{"compound": "the aqueous cleavage of the Sc-O bond of Sc(OH)2(H2O)-OSi(OH)3 (a cluster model of a silicate of Sc) by H3PO4", "system": "3 further explicit waters, etchant at 1 mol/L, a path on which the metal first binds the new group", "method": "ωB97M-V/SMD//B3LYP-D4", "remark": "this method missed its lab check; includes the metal's uptake of water; the metal may hold too few waters; forms with a further bridge, which can be much lower, were left out", "Gibbs energy of the reactant complex relative to the separated reactants (25 °C) [kJ/mol]": -88.1, "Gibbs energy of the first transition state relative to the separated reactants (Sc-O forms, 25 °C) [kJ/mol]": -67.6, "Gibbs energy of the first intermediate relative to the separated reactants (with the bond whole and a new group other than water on the metal, 25 °C) [kJ/mol]": -121.5, "Gibbs energy of the second transition state relative to the separated reactants (H transfer, 25 °C) [kJ/mol]": -79.3, "Gibbs energy of the second intermediate relative to the separated reactants (with the bond whole and a new group other than water on the metal, 25 °C) [kJ/mol]": -86.5, "Gibbs energy of the third transition state relative to the separated reactants (Sc-O breaks, 25 °C) [kJ/mol]": -69.0}
{"compound": "aqueous H2O2 with HF oxidizing the Ge-Ge bond of the germanium model cluster GeH(GeH3)(OH)-GeH3", "system": "3 further explicit waters, etchant at 1 mol/L, its parts already together, multistep oxidation", "method": "LC-ωPBE-D3(BJ)/SMD//B3LYP-D4", "remark": "this method missed its lab check", "Gibbs energy of the reactant complex relative to the separated reactants (25 °C) [kJ/mol]": 13.4, "Gibbs energy of the intermediate relative to the separated reactants (adduct, 25 °C) [kJ/mol]": 23.1, "Gibbs energy of the second transition state relative to the separated reactants (Ge-O forms, Ge-Ge breaks, O-O breaks and H transfer, 25 °C) [kJ/mol]": 154.1, "Gibbs energy of the product complex relative to the separated reactants (25 °C) [kJ/mol]": -363.2}
{"compound": "the aqueous cleavage of the Si-O bond of SiF3-OSiH3 (a cluster model of SiO2) by HF", "system": "no further explicit waters, etchant at 1 mol/L, associative path", "method": "DLPNO-CCSD(T)/CBS//B3LYP-D4 plus ωB97M-V/SMD solvation", "remark": "this method missed its lab check", "Gibbs energy of the reactant complex relative to the separated reactants (25 °C) [kJ/mol]": 15.4, "Gibbs energy of the first transition state relative to the separated reactants (Si-F forms and H transfer, 25 °C) [kJ/mol]": 114.6, "Gibbs energy of the intermediate relative to the separated reactants (adduct, 25 °C) [kJ/mol]": 22.9, "Gibbs energy of the product complex relative to the separated reactants (25 °C) [kJ/mol]": 19.5}
{"compound": "the aqueous cleavage of the Y-O bond of YCl2(H2O)-OY(OH)2(H2O) (a cluster model of Y2O3) by OH⁻", "system": "3 further explicit waters, etchant at 1 mol/L, hydrolysis", "method": "PBE0-D3(BJ)/SMD//B3LYP-D4", "remark": "this method missed its lab check; includes the metal's uptake of water; the metal may hold too few waters; forms with a further bridge, which can be much lower, were left out", "Gibbs energy of the reactant complex relative to the separated reactants (25 °C) [kJ/mol]": -97.1, "Gibbs energy of the transition state relative to the separated reactants (Y-O breaks, 25 °C) [kJ/mol]": -46.1, "Gibbs energy of the product complex relative to the separated reactants (25 °C) [kJ/mol]": -71.4}
{"compound": "the aqueous cleavage of the Si-O bond of SiF3-OSn(OH)3 (a cluster model of a silicate of Sn) by HF2⁻", "system": "3 further explicit waters, etchant at 1 mol/L, associative path", "method": "r2SCAN-D4/SMD//B3LYP-D4", "remark": "this method missed its lab check; includes the metal's uptake of water; the metal may hold too few waters; forms with a further bridge, which can be much lower, were left out", "Gibbs energy of the reactant complex relative to the separated reactants (25 °C) [kJ/mol]": -66.0, "Gibbs energy of the first transition state relative to the separated reactants (Si-F forms and 2 H transfers, 25 °C) [kJ/mol]": -52.0, "Gibbs energy of the first intermediate relative to the separated reactants (adduct, 25 °C) [kJ/mol]": -73.2, "Gibbs energy of the second transition state relative to the separated reactants (2 H transfers, 25 °C) [kJ/mol]": -58.1, "Gibbs energy of the second intermediate relative to the separated reactants (adduct, 25 °C) [kJ/mol]": -70.3, "Gibbs energy of the third transition state relative to the separated reactants (Si-O forms and H transfer, 25 °C) [kJ/mol]": -48.7}
{"compound": "hydrolytic Si–N scission mediated by aqueous NH3 in a Si(NH2)2F-N(SiH3)2 cluster representing silicon nitride", "system": "3 further explicit waters, etchant at 1 mol/L, associative path", "method": "ωB97M-V/C-PCM//B3LYP-D4", "remark": "this method missed its lab check", "Gibbs energy of the reactant complex relative to the separated reactants (25 °C) [kJ/mol]": 38.5, "Gibbs energy of the first transition state relative to the separated reactants (Si-O forms, 25 °C) [kJ/mol]": 51.2, "Gibbs energy of the first intermediate relative to the separated reactants (adduct, 25 °C) [kJ/mol]": 42.2, "Gibbs energy of the second intermediate relative to the separated reactants (adduct, 25 °C) [kJ/mol]": 29.0, "Gibbs energy of the third intermediate relative to the separated reactants (adduct, 25 °C) [kJ/mol]": 4.0, "Gibbs energy of the fourth intermediate relative to the separated reactants (adduct, 25 °C) [kJ/mol]": 48.3}
{"compound": "cleavage of the Si–O bond by H3PO4 in water for the Si(OH)F2-OSiH3 cluster model of SiO2", "system": "1 further explicit water, etchant at 1 mol/L, associative path", "method": "LC-ωPBE-D3(BJ)/SMD//B3LYP-D4", "remark": "this method missed its lab check", "Gibbs energy of the reactant complex relative to the separated reactants (25 °C) [kJ/mol]": 18.8, "Gibbs energy of the first intermediate relative to the separated reactants (adduct, 25 °C) [kJ/mol]": 25.4, "Gibbs energy of the second intermediate relative to the separated reactants (adduct, 25 °C) [kJ/mol]": 50.5, "Gibbs energy of the third transition state relative to the separated reactants (Si-O breaks, 25 °C) [kJ/mol]": 54.4, "Gibbs energy of the product complex relative to the separated reactants (25 °C) [kJ/mol]": 34.3}
{"compound": "Si–Ge bond-breaking step in the wet etching of SiGe (modeled by the SiH2(GeH3)-GeH3 cluster) by aqueous HF with acetic acid", "system": "3 further explicit waters, etchant at 1 mol/L, its parts already together, associative path", "method": "LC-ωPBE-D3(BJ)/SMD//B3LYP-D4", "remark": "this method missed its lab check", "Gibbs energy of the reactant complex relative to the separated reactants (25 °C) [kJ/mol]": 27.1}
{"compound": "the aqueous cleavage of the Si-Si bond of SiF-Si across the dimer of a nine-atom cage cut from Si(100) and capped with H (a cluster model of silicon) by water", "system": "3 further explicit waters, in pure water, associative path", "method": "LC-ωPBE-D3(BJ)/SMD//B3LYP-D4", "remark": "this method missed its lab check", "Gibbs energy of the reactant complex relative to the separated reactants (25 °C) [kJ/mol]": 21.6, "Gibbs energy of the first transition state relative to the separated reactants (Si-O forms and H transfer, 25 °C) [kJ/mol]": 80.9, "Gibbs energy of the first intermediate relative to the separated reactants (adduct, 25 °C) [kJ/mol]": 64.5, "Gibbs energy of the second transition state relative to the separated reactants (Si-Si breaks, 25 °C) [kJ/mol]": 82.4, "Gibbs energy of the second intermediate relative to the separated reactants (with the bond broken and a new group on the center, 25 °C) [kJ/mol]": 73.1, "Gibbs energy of the third transition state relative to the separated reactants (2 H transfers, 25 °C) [kJ/mol]": 72.0}
{"compound": "cleavage of the Si–O bond by H3PO4 in water for the Si(OH)3-OSi(OH)2F cluster model of SiO2", "system": "3 further explicit waters, etchant at 1 mol/L, associative path", "method": "ωB97M-V/SMD//B3LYP-D4", "remark": "this method missed its lab check", "Gibbs energy of the reactant complex relative to the separated reactants (25 °C) [kJ/mol]": 6.3, "Gibbs energy of the first transition state relative to the separated reactants (Si-O forms and 2 H transfers, 25 °C) [kJ/mol]": 65.1, "Gibbs energy of the first intermediate relative to the separated reactants (adduct, 25 °C) [kJ/mol]": 34.1, "Gibbs energy of the second intermediate relative to the separated reactants (adduct, 25 °C) [kJ/mol]": 55.2, "Gibbs energy of the third transition state relative to the separated reactants (Si-O breaks and H transfer, 25 °C) [kJ/mol]": 72.0, "Gibbs energy of the product complex relative to the separated reactants (25 °C) [kJ/mol]": 18.8}
{"compound": "the aqueous cleavage of the Si-O bond of Si(OSiH3)(OH)2-OSiH3 (a cluster model of SiO2) by H3PO4", "system": "2 further explicit waters, etchant at 1 mol/L, associative path", "method": "ωB97M-V/SMD//B3LYP-D4", "remark": "this method missed its lab check", "Gibbs energy of the reactant complex relative to the separated reactants (25 °C) [kJ/mol]": 20.0, "Gibbs energy of the first transition state relative to the separated reactants (Si-O forms, 25 °C) [kJ/mol]": 43.7, "Gibbs energy of the first intermediate relative to the separated reactants (adduct, 25 °C) [kJ/mol]": 40.0, "Gibbs energy of the second transition state relative to the separated reactants (H transfer, 25 °C) [kJ/mol]": 67.4, "Gibbs energy of the second intermediate relative to the separated reactants (adduct, 25 °C) [kJ/mol]": 60.0, "Gibbs energy of the product complex relative to the separated reactants (25 °C) [kJ/mol]": 22.3}
{"compound": "the aqueous oxidation of the Ge-Si bond of GeH3-SiH3 (a cluster model of SiGe) by H2O2 with HF", "system": "3 further explicit waters, etchant at 1 mol/L, its parts already together, multistep oxidation", "method": "LC-ωPBE-D3(BJ)/SMD//B3LYP-D4", "remark": "this method missed its lab check", "Gibbs energy of the reactant complex relative to the separated reactants (25 °C) [kJ/mol]": 20.7, "Gibbs energy of the intermediate relative to the separated reactants (with the bond whole, 25 °C) [kJ/mol]": 113.3, "Gibbs energy of the second transition state relative to the separated reactants (Ge-O forms, Ge-Si breaks, O-O breaks and 2 H transfers, 25 °C) [kJ/mol]": 145.0, "Gibbs energy of the product complex relative to the separated reactants (25 °C) [kJ/mol]": -408.6}
{"compound": "aqueous cleavage of the Si-Si bond of SiH(NH2)2-SiH3 (a cluster model of silicon-rich nitride) by water", "system": "3 further explicit waters, in pure water, associative path", "method": "r2SCAN-D4/SMD//B3LYP-D4", "remark": "this method missed its lab check", "Gibbs energy of the reactant complex relative to the separated reactants (25 °C) [kJ/mol]": 10.9, "Gibbs energy of the first transition state relative to the separated reactants (Si-O forms and 2 H transfers, 25 °C) [kJ/mol]": 57.8, "Gibbs energy of the first intermediate relative to the separated reactants (adduct, 25 °C) [kJ/mol]": -11.8, "Gibbs energy of the second transition state relative to the separated reactants (H transfer, 25 °C) [kJ/mol]": 6.2, "Gibbs energy of the second intermediate relative to the separated reactants (adduct, 25 °C) [kJ/mol]": -13.2, "Gibbs energy of the third transition state relative to the separated reactants (Si-O forms, 25 °C) [kJ/mol]": 25.6}
{"compound": "Si–Si bond breaking by HF attack on Si(SiH3)(OH)2-SiH3 in water (cluster model for Si)", "system": "1 further explicit water, etchant at 1 mol/L, associative path", "method": "LC-ωPBE-D3(BJ)/SMD//B3LYP-D4", "remark": "this method missed its lab check", "Gibbs energy of the reactant complex relative to the separated reactants (25 °C) [kJ/mol]": 22.8, "Gibbs energy of the first transition state relative to the separated reactants (Si-F forms and 2 H transfers, 25 °C) [kJ/mol]": 77.1, "Gibbs energy of the intermediate relative to the separated reactants (adduct, 25 °C) [kJ/mol]": 55.9, "Gibbs energy of the second transition state relative to the separated reactants (Si-Si breaks and H transfer, 25 °C) [kJ/mol]": 108.0, "Gibbs energy of the product complex relative to the separated reactants (25 °C) [kJ/mol]": -102.9}
{"compound": "cleavage of the Si–O bond by HF in water for the Si(OH)2F-OSi(OH)3 cluster model of SiO2", "system": "2 further explicit waters, etchant at 1 mol/L, associative path", "method": "PBE0-D3(BJ)/SMD//B3LYP-D4", "remark": "this method missed its lab check", "Gibbs energy of the reactant complex relative to the separated reactants (25 °C) [kJ/mol]": 8.0, "Gibbs energy of the first transition state relative to the separated reactants (Si-F forms and H transfer, 25 °C) [kJ/mol]": 42.0, "Gibbs energy of the first intermediate relative to the separated reactants (adduct, 25 °C) [kJ/mol]": 30.0, "Gibbs energy of the second transition state relative to the separated reactants (H transfer, 25 °C) [kJ/mol]": 39.2, "Gibbs energy of the second intermediate relative to the separated reactants (adduct, 25 °C) [kJ/mol]": 36.3, "Gibbs energy of the third transition state relative to the separated reactants (Si-O breaks, 25 °C) [kJ/mol]": 41.3}
{"compound": "HF2⁻-induced Si–O bond scission in Si(CH3)(OH)2–OSiH3 (low-k OSG cluster model) in aqueous solution", "system": "1 further explicit water, etchant at 1 mol/L, associative path", "method": "ωB97M-V/SMD//B3LYP-D4", "remark": "this method missed its lab check; with so few waters the separated reactants lie too high, so the etchant seems too reactive", "Gibbs energy of the reactant complex relative to the separated reactants (25 °C) [kJ/mol]": 8.5, "Gibbs energy of the first transition state relative to the separated reactants (Si-F forms, 25 °C) [kJ/mol]": 52.6, "Gibbs energy of the intermediate relative to the separated reactants (adduct, 25 °C) [kJ/mol]": 41.0, "Gibbs energy of the second transition state relative to the separated reactants (Si-O breaks and H transfer, 25 °C) [kJ/mol]": 51.5, "Gibbs energy of the product complex relative to the separated reactants (25 °C) [kJ/mol]": 6.1}
{"compound": "F⁻(aq) cleavage of Si-O in Si(CF3)(OH)2-OSiH3, a model cluster for a low-k film or a monolayer of silane", "system": "3 further explicit waters, etchant at 1 mol/L, associative path", "method": "LC-ωPBE-D3(BJ)/SMD//B3LYP-D4", "remark": "this method missed its lab check", "Gibbs energy of the reactant complex relative to the separated reactants (25 °C) [kJ/mol]": 10.9, "Gibbs energy of the first transition state relative to the separated reactants (Si-F forms, 25 °C) [kJ/mol]": 27.5, "Gibbs energy of the intermediate relative to the separated reactants (adduct, 25 °C) [kJ/mol]": -11.2, "Gibbs energy of the second transition state relative to the separated reactants (Si-O breaks, 25 °C) [kJ/mol]": 69.9, "Gibbs energy of the product complex relative to the separated reactants (25 °C) [kJ/mol]": 2.7}
{"compound": "cleavage of the Zn–Se bond by H3PO4 in water for the Zn(OH)(H2O)2-SeH cluster model of ZnSe", "system": "3 further explicit waters, etchant at 1 mol/L, a path on which the metal first binds the new group", "method": "r2SCAN-D4/SMD//B3LYP-D4", "remark": "this method missed its lab check; includes the metal's uptake of water; the metal may hold too few waters", "Gibbs energy of the reactant complex relative to the separated reactants (25 °C) [kJ/mol]": -49.8, "Gibbs energy of the first transition state relative to the separated reactants (Zn-O forms, 25 °C) [kJ/mol]": -29.1, "Gibbs energy of the intermediate relative to the separated reactants (with the bond whole and a new group other than water on the metal, 25 °C) [kJ/mol]": -61.6, "Gibbs energy of the second transition state relative to the separated reactants (Zn-Se breaks, 25 °C) [kJ/mol]": -12.7, "Gibbs energy of the product complex relative to the separated reactants (25 °C) [kJ/mol]": -30.1}
{"compound": "reaction of HF2⁻ with Si(CF3)(OH)2-OSiH3 in water that breaks the Si-O bond (cluster model of a low-k film or silane monolayer)", "system": "3 further explicit waters, etchant at 1 mol/L, associative path", "method": "r2SCAN-D4/SMD//B3LYP-D4", "remark": "this method missed its lab check", "Gibbs energy of the reactant complex relative to the separated reactants (25 °C) [kJ/mol]": -5.3, "Gibbs energy of the first transition state relative to the separated reactants (Si-F forms, 25 °C) [kJ/mol]": 9.8, "Gibbs energy of the first intermediate relative to the separated reactants (adduct, 25 °C) [kJ/mol]": -20.9, "Gibbs energy of the second intermediate relative to the separated reactants (adduct, 25 °C) [kJ/mol]": 4.9, "Gibbs energy of the third transition state relative to the separated reactants (Si-O breaks, 25 °C) [kJ/mol]": 9.7, "Gibbs energy of the product complex relative to the separated reactants (25 °C) [kJ/mol]": -30.9}
{"compound": "the aqueous cleavage of the B-O bond of B(OH)2-OSi(OH)3 (a cluster model of borosilicate glass) by HF2⁻", "system": "1 further explicit water, etchant at 1 mol/L, associative path", "method": "r2SCAN-D4/SMD//B3LYP-D4", "remark": "this method missed its lab check; with so few waters the separated reactants lie too high, so the etchant seems too reactive", "Gibbs energy of the reactant complex relative to the separated reactants (25 °C) [kJ/mol]": -7.3, "Gibbs energy of the first transition state relative to the separated reactants (B-F forms and H transfer, 25 °C) [kJ/mol]": 25.8, "Gibbs energy of the intermediate relative to the separated reactants (adduct, 25 °C) [kJ/mol]": -8.1, "Gibbs energy of the second transition state relative to the separated reactants (B-O breaks and H transfer, 25 °C) [kJ/mol]": 37.0, "Gibbs energy of the product complex relative to the separated reactants (25 °C) [kJ/mol]": -25.2}
{"compound": "aqueous Al-N scission with OH⁻ as the etching species (AlCl2(H2O)-NH2 cluster for AlN)", "system": "3 further explicit waters, etchant at 1 mol/L, hydrolysis", "method": "ωB97M-V/C-PCM//B3LYP-D4", "remark": "this method missed its lab check; includes the metal's uptake of water; the metal may hold too few waters", "Gibbs energy of the reactant complex relative to the separated reactants (25 °C) [kJ/mol]": -73.9, "Gibbs energy of the transition state relative to the separated reactants (Al-N breaks, 25 °C) [kJ/mol]": -44.7, "Gibbs energy of the product complex relative to the separated reactants (25 °C) [kJ/mol]": -80.8}
{"compound": "reaction in water in which H2O2, acting with HF, oxidizes the Ge–Si bond of Ge(SiH3)2(OH)-SiH3 (a molecular model of SiGe)", "system": "3 further explicit waters, etchant at 1 mol/L, its parts already together, multistep oxidation", "method": "r2SCAN-D4/SMD//B3LYP-D4", "remark": "this method missed its lab check", "Gibbs energy of the reactant complex relative to the separated reactants (25 °C) [kJ/mol]": 12.3, "Gibbs energy of the first transition state relative to the separated reactants (Si-F forms, 25 °C) [kJ/mol]": 66.3, "Gibbs energy of the first intermediate relative to the separated reactants (with the bond whole, 25 °C) [kJ/mol]": 40.5, "Gibbs energy of the second transition state relative to the separated reactants (Ge-Si breaks, 25 °C) [kJ/mol]": 61.1, "Gibbs energy of the second intermediate relative to the separated reactants (with the bond broken and nothing in its place, 25 °C) [kJ/mol]": 33.1, "Gibbs energy of the third transition state relative to the separated reactants (Ge-O forms, O-O breaks and 3 H transfers, 25 °C) [kJ/mol]": 48.2}
{"compound": "Si–Br bond cleavage by F⁻ in Si(SiH3)3–Br (a cluster model of halogen-etched silicon) in aqueous solution", "system": "1 further explicit water, etchant at 1 mol/L, associative path", "method": "ωB97M-V/SMD//B3LYP-D4", "remark": "this method missed its lab check; with so few waters the separated reactants lie too high, so the etchant seems too reactive", "Gibbs energy of the reactant complex relative to the separated reactants (25 °C) [kJ/mol]": 21.1, "Gibbs energy of the intermediate relative to the separated reactants (adduct, 25 °C) [kJ/mol]": -79.3, "Gibbs energy of the product complex relative to the separated reactants (25 °C) [kJ/mol]": -84.3}
{"compound": "silicon cluster Si(SiH3)2(OH)-H: Si-H cleavage by acid hydrolysis with aqueous H3O⁺", "system": "3 further explicit waters, etchant at 1 mol/L, direct path with no adduct", "method": "LC-ωPBE-D3(BJ)/SMD//B3LYP-D4", "remark": "this method missed its lab check; probably too high, as the hydronium must stay beside the bond", "Gibbs energy of the reactant complex relative to the separated reactants (25 °C) [kJ/mol]": 29.5, "Gibbs energy of the transition state relative to the separated reactants (Si-O forms, Si-H breaks and 2 H transfers, 25 °C) [kJ/mol]": 117.6, "Gibbs energy of the product complex relative to the separated reactants (25 °C) [kJ/mol]": -32.7}
{"compound": "oxidation of the Ge–Ge bond in the germanium cluster model GeH2(GeH3)–GeH3 by HO2⁻ in aqueous solution", "system": "1 further explicit water, etchant at 1 mol/L, one-step oxidation", "method": "ωB97M-V/SMD//B3LYP-D4", "remark": "this method missed its lab check; with so few waters the separated reactants lie too high, so the etchant seems too reactive", "Gibbs energy of the reactant complex relative to the separated reactants (25 °C) [kJ/mol]": 27.2, "Gibbs energy of the transition state relative to the separated reactants (2 Ge-O bonds form, Ge-Ge breaks and O-O breaks, 25 °C) [kJ/mol]": 112.8, "Gibbs energy of the product complex relative to the separated reactants (25 °C) [kJ/mol]": -316.9}
{"compound": "aqueous oxidation of the Si-H bond of Si(SiH3)2F-H (a cluster model of silicon) by H2O2 with F⁻", "system": "3 further explicit waters, etchant at 1 mol/L, its parts already together, multistep oxidation", "method": "LC-ωPBE-D3(BJ)/SMD//B3LYP-D4", "remark": "this method missed its lab check", "Gibbs energy of the reactant complex relative to the separated reactants (25 °C) [kJ/mol]": 16.8, "Gibbs energy of the intermediate relative to the separated reactants (adduct, 25 °C) [kJ/mol]": 20.0, "Gibbs energy of the second transition state relative to the separated reactants (H-O forms, Si-H breaks, O-O breaks and H transfer, 25 °C) [kJ/mol]": 98.1, "Gibbs energy of the product complex relative to the separated reactants (25 °C) [kJ/mol]": -440.1}
{"compound": "the aqueous cleavage of the Si-O bond of Si(OH)F2-OSi(OH)3 (a cluster model of SiO2) by OH⁻ with N(CH3)4⁺", "system": "3 further explicit waters, etchant at 1 mol/L, its parts already together, associative path", "method": "LC-ωPBE-D3(BJ)/SMD//B3LYP-D4", "remark": "this method missed its lab check", "Gibbs energy of the reactant complex relative to the separated reactants (25 °C) [kJ/mol]": -58.6, "Gibbs energy of the first intermediate relative to the separated reactants (adduct, 25 °C) [kJ/mol]": -15.2, "Gibbs energy of the second transition state relative to the separated reactants (2 H transfers, 25 °C) [kJ/mol]": -18.8, "Gibbs energy of the second intermediate relative to the separated reactants (adduct, 25 °C) [kJ/mol]": -84.0, "Gibbs energy of the third transition state relative to the separated reactants (Si-O breaks, 25 °C) [kJ/mol]": -8.3, "Gibbs energy of the product complex relative to the separated reactants (25 °C) [kJ/mol]": -36.9}
{"compound": "rupture of the Si–N bond of Si(NHSiH3)(NH2)2-NH2 (a molecular model of silicon nitride) by the OH⁻ anion together with the N(CH3)4⁺ cation in water", "system": "3 further explicit waters, etchant at 1 mol/L, its parts already together, associative path", "method": "r2SCAN-D4/SMD//B3LYP-D4", "remark": "this method missed its lab check", "Gibbs energy of the reactant complex relative to the separated reactants (25 °C) [kJ/mol]": 16.7, "Gibbs energy of the first transition state relative to the separated reactants (Si-O forms, 25 °C) [kJ/mol]": 66.9, "Gibbs energy of the first intermediate relative to the separated reactants (adduct, 25 °C) [kJ/mol]": 30.4, "Gibbs energy of the second intermediate relative to the separated reactants (adduct, 25 °C) [kJ/mol]": 8.4, "Gibbs energy of the third intermediate relative to the separated reactants (adduct, 25 °C) [kJ/mol]": 14.3, "Gibbs energy of the product complex relative to the separated reactants (25 °C) [kJ/mol]": -49.0}
{"compound": "reaction of the F⁻ ion with SiH(SiH3)F-H (a cluster model of Si) in water that breaks the Si-H bond", "system": "3 further explicit waters, etchant at 1 mol/L, associative path", "method": "PBE0-D3(BJ)/SMD//B3LYP-D4", "remark": "this method missed its lab check", "Gibbs energy of the reactant complex relative to the separated reactants (25 °C) [kJ/mol]": 30.2, "Gibbs energy of the intermediate relative to the separated reactants (adduct, 25 °C) [kJ/mol]": 6.5, "Gibbs energy of the second transition state relative to the separated reactants (Si-H breaks and H transfer, 25 °C) [kJ/mol]": 83.9, "Gibbs energy of the product complex relative to the separated reactants (25 °C) [kJ/mol]": -64.1}
{"compound": "the aqueous cleavage of the Al-N bond of AlCl2(H2O)-NH2 (a cluster model of AlN) by water", "system": "3 further explicit waters, in pure water, hydrolysis", "method": "ωB97M-V/C-PCM//B3LYP-D4", "remark": "this method missed its lab check; includes the metal's uptake of water; the metal may hold too few waters", "Gibbs energy of the reactant complex relative to the separated reactants (25 °C) [kJ/mol]": -19.2, "Gibbs energy of the transition state relative to the separated reactants (Al-N breaks, 25 °C) [kJ/mol]": 26.1, "Gibbs energy of the product complex relative to the separated reactants (25 °C) [kJ/mol]": -24.8}
{"compound": "attack of H3PO4(aq) that breaks the Si–N bond of Si(OH)3-NHSiH3 (a cluster representing silicon nitride)", "system": "no further explicit waters, etchant at 1 mol/L, associative path", "method": "ωB97M-V/SMD//B3LYP-D4", "remark": "this method missed its lab check", "Gibbs energy of the reactant complex relative to the separated reactants (25 °C) [kJ/mol]": 19.1, "Gibbs energy of the first transition state relative to the separated reactants (Si-O forms, 25 °C) [kJ/mol]": 31.1, "Gibbs energy of the intermediate relative to the separated reactants (adduct, 25 °C) [kJ/mol]": -6.2, "Gibbs energy of the second transition state relative to the separated reactants (Si-N breaks, 25 °C) [kJ/mol]": 5.1, "Gibbs energy of the product complex relative to the separated reactants (25 °C) [kJ/mol]": -44.3}
{"compound": "aqueous oxidation of the Ge-Ge bond of Ge(OGeH3)3-GeH3 (a cluster model of germanium under its native oxide) by H2O2", "system": "3 further explicit waters, etchant at 1 mol/L, multistep oxidation", "method": "ωB97M-V/SMD//B3LYP-D4", "remark": "this method missed its lab check", "Gibbs energy of the reactant complex relative to the separated reactants (25 °C) [kJ/mol]": 16.8, "Gibbs energy of the intermediate relative to the separated reactants (adduct, 25 °C) [kJ/mol]": 86.0, "Gibbs energy of the second transition state relative to the separated reactants (Ge-O forms, Ge-Ge breaks, O-O breaks and H transfer, 25 °C) [kJ/mol]": 121.9, "Gibbs energy of the product complex relative to the separated reactants (25 °C) [kJ/mol]": -353.6}